First-principles data

Sr7MgBi4I4 in Pc; r²SCAN+rVV10; bulk elastic modulus 25 GPa
Y2O2Te in Amm2; r2SCAN meta-GGA; bulk elastic modulus 86 GPa
Cs2Cu4ScReTe4Se4 in C2; r2SCAN meta-GGA; bulk elastic modulus 17 GPa
AlGaCu2Te4 in I-4; r²SCAN+rVV10; bulk elastic modulus 58 GPa
Ti2CrN3 in Immm; r2SCAN meta-GGA; bulk elastic modulus 275 GPa
AlIr2O6 in Pbcn; r2SCAN meta-GGA; bulk elastic modulus 243 GPa
NiMn3N antiperovskite; r2SCAN meta-GGA; bulk elastic modulus 137 GPa
In4Pt2Th5 in Pbam; r2SCAN meta-GGA; bulk elastic modulus 87 GPa
Zr2Ge2SbTe in P4/nmm; r²SCAN+rVV10; bulk elastic modulus 63 GPa
AlZrHf2C2 in P63/mmc; r2SCAN meta-GGA; bulk elastic modulus 159 GPa
Ga3Ni8Fe in P4/mmm; r2SCAN meta-GGA; bulk elastic modulus 197 GPa
ilmenite NaSbO3; r2SCAN meta-GGA; bulk elastic modulus 85 GPa
Ru3Ta2Mg2 in I4/mmm; r2SCAN meta-GGA; bulk elastic modulus 129 GPa
orthorhombic FeTe2; r2SCAN meta-GGA; bulk elastic modulus 97 GPa
BaGe6 in R-3m; r²SCAN+rVV10; bulk elastic modulus 59 GPa
La2CaO2 in I4/mmm; DFT (PBEsol); bulk elastic modulus 28 GPa